{"compound": "amorphous In-Ga oxide (In:Ga = 1:5)", "system": "Ga atom (bonded to 5 O; 3.50 Å from the defect) at interstitial H (charge -1; as H on metal; nearest metals Ga at 1.6 Å, In at 2.0 Å, In at 3.3 Å, Ga at 3.4 Å and Ga at 3.5 Å)", "method": "HSE06 on r2SCAN geometries", "remark": "such values missed their lab check; a learned potential made the glass; usually not the lowest form at this charge", "⁷¹Ga C_Q [MHz]": -11.3}
{"compound": "amorphous Ga2O3", "system": "Ga atom (bonded to 6 O at 1.91 to 2.30 Å), defect-free, quenched sample 7", "method": "HSE06 on r2SCAN geometries", "remark": "such values missed their lab check; a learned potential made the glass; the sign means little, as η is near 1", "⁷¹Ga C_Q [MHz]": 11.9}
{"compound": "amorphous gallium zinc oxide with an atomic Ga:Zn ratio of 2:1", "system": "Ga atom (bonded to 4 O; 3.72 Å from the defect) at an O vacancy holding one H (charge +1; as H on metal; the missing O was bonded to 2 Ga and 1 Zn; nearest metals Ga at 1.8 Å, Zn at 2.1 Å, Ga at 2.7 Å, Ga at 3.6 Å and Ga at 3.6 Å)", "method": "HSE06 on r2SCAN geometries", "remark": "such values missed their lab check; a learned potential made the glass", "⁷¹Ga C_Q [MHz]": 24.8}
{"compound": "amorphous In-Ga oxide (In:Ga = 2:1)", "system": "Ga atom (bonded to 4 O; 3.52 Å from the defect) at an O vacancy holding one H (charge -1; as H on metal; the missing O was bonded to 1 In and 2 Ga; nearest metals In at 1.5 Å, Ga at 2.1 Å, Ga at 2.1 Å, In at 3.2 Å and Ga at 3.4 Å)", "method": "LAK on r2SCAN geometries", "remark": "such values missed their lab check; a learned potential made the glass; the structure isn't a minimum in HSE06; it may ionize in a larger cell; metals trap two of the electrons, and in HSE06 such forms are almost never as stable as charge +1; the sign means little, as η is near 1", "⁷¹Ga C_Q [MHz]": -21.5}
{"compound": "amorphous gallium zinc oxide with an atomic Ga:Zn ratio of 5:1", "system": "Ga atom (bonded to 4 O; 3.05 Å from the defect) at an O vacancy with two H 2.7 and 4.2 Å away (charge +2; as one H on metal and a hydroxyl; the missing O was bonded to 3 Ga; the metals nearest to the vacant site are Ga at 2.0 Å, Ga at 2.1 Å, Ga at 2.4 Å, Ga at 2.8 Å and Ga at 3.4 Å)", "method": "LAK on r2SCAN geometries", "remark": "such values missed their lab check; a learned potential made the glass; the sign means little, as η is near 1", "⁷¹Ga C_Q [MHz]": -22.3}
{"compound": "a-InGaZnO (In:Ga:Zn = 1:2:1)", "system": "Ga atom (neighbours O at 1.89, 1.95, 1.99 and 2.00 Å; H at 1.61 Å; nearest metal Zn at 3.04 Å; 1.61 Å from the defect) at interstitial H (charge -1; as H on metal; nearest metals Ga at 1.6 Å, Ga at 2.7 Å, Zn at 2.7 Å, Zn at 3.0 Å and Zn at 3.3 Å)", "method": "LAK on r2SCAN geometries", "remark": "such values missed their lab check; a learned potential made the glass; usually not the lowest form at this charge", "⁷¹Ga C_Q [MHz]": -21.9, "asymmetry parameter of the nuclear quadrupole interaction": 0.32}
{"compound": "a-InGaZnO (In:Ga:Zn = 5:1:3)", "system": "Ga atom (bonded to 4 O at 1.86 to 1.89 Å), pristine structure from quench run 6", "method": "HSE06 on r2SCAN geometries", "remark": "such values missed their lab check; a learned potential made the glass", "⁷¹Ga C_Q [MHz]": -9.2}
{"compound": "amorphous Ga-Zn oxide (Ga:Zn = 1:1)", "system": "Ga atom (bonded to 4 O; 3.04 Å from the defect) at an O vacancy with one H 2.8 Å away (charge -1; as H on metal; the missing O was bonded to 2 Ga and 1 Zn; the metals nearest to the vacant site are Ga at 1.5 Å, Zn at 1.9 Å, Ga at 2.1 Å, Zn at 3.3 Å and Ga at 3.4 Å)", "method": "LAK on r2SCAN geometries", "remark": "such values missed their lab check; a learned potential made the glass; metals trap two of the electrons", "⁷¹Ga C_Q [MHz]": 22.9}
{"compound": "a-InGaZnO (In:Ga:Zn = 1:4:1)", "system": "Ga atom (bonded to 5 O; 3.16 Å from the defect) at interstitial H (charge -1; as H on metal; nearest metals Ga at 1.6 Å, Zn at 2.4 Å, Ga at 2.8 Å, Zn at 2.9 Å and Ga at 3.0 Å)", "method": "LAK on r2SCAN geometries", "remark": "such values missed their lab check; a learned potential made the glass; usually not the lowest form at this charge", "⁷¹Ga C_Q [MHz]": -19.0}
{"compound": "a-InGaZnO (In:Ga:Zn = 1:3:2)", "system": "Ga atom (bonded to 4 O and 1 H; to 4 O without the defect; 1.79 Å from the defect) at an O vacancy holding two H (charge 0; as two H on metals; the missing O was bonded to 1 Ga and 3 Zn; nearest metals Zn at 1.7 Å, Zn at 2.0 Å, Ga at 2.3 Å, Zn at 2.9 Å and Ga at 3.2 Å)", "method": "r2SCAN", "remark": "such values missed their lab check; a learned potential made the glass", "⁷¹Ga C_Q [MHz]": -20.4, "asymmetry parameter of the nuclear quadrupole interaction": 0.38}
{"compound": "a-InGaZnO (In:Ga:Zn = 1:3:6)", "system": "Ga atom (bonded to 4 O; 3.76 Å from the defect) at interstitial H (charge +1; as a hydroxyl; nearest metals Zn at 2.5 Å, Ga at 2.7 Å, In at 2.8 Å, Zn at 3.0 Å and Zn at 3.1 Å)", "method": "r2SCAN", "remark": "such values missed their lab check; a learned potential made the glass", "⁷¹Ga C_Q [MHz]": -12.0, "asymmetry parameter of the nuclear quadrupole interaction": 0.53}
{"compound": "a-InGaZnO (In:Ga:Zn = 4:1:1)", "system": "Ga atom (bonded to 4 O at 1.80 to 1.96 Å), pristine structure from quench run 6", "method": "r2SCAN", "remark": "such values missed their lab check; a learned potential made the glass", "⁷¹Ga C_Q [MHz]": 27.8, "asymmetry parameter of the nuclear quadrupole interaction": 0.75}
{"compound": "amorphous In-Ga oxide (In:Ga = 1:2)", "system": "Ga atom (bonded to 5 O; 2.49 Å from the defect) at interstitial H (charge +1; as a hydroxyl; nearest metals Ga at 2.5 Å, In at 2.6 Å, Ga at 2.6 Å, In at 2.7 Å and In at 2.9 Å)", "method": "LAK on r2SCAN geometries", "remark": "such values missed their lab check; a learned potential made the glass", "⁷¹Ga C_Q [MHz]": -13.9}
{"compound": "amorphous In-Ga-Zn oxide (In:Ga:Zn = 2:3:1)", "system": "Ga atom (bonded to 4 O at 1.84 to 1.92 Å) (the lower in coupling of 2 such), defect-free, quenched sample 6", "method": "HSE06 on r2SCAN geometries", "remark": "such values missed their lab check; a learned potential made the glass", "⁷¹Ga C_Q [MHz]": 20.6}
{"compound": "amorphous indium gallium oxide with an atomic In:Ga ratio of 1:1", "system": "Ga atom (bonded to 4 O; 3.77 Å from the defect) at an O vacancy (charge 0; the missing O was bonded to 1 In and 2 Ga; nearest metals In at 1.3 Å, Ga at 1.6 Å, In at 3.5 Å, Ga at 3.5 Å and Ga at 3.5 Å)", "method": "LAK on r2SCAN geometries", "remark": "such values missed their lab check; a learned potential made the glass; includes a lasting rearrangement of the glass", "⁷¹Ga C_Q [MHz]": 9.5}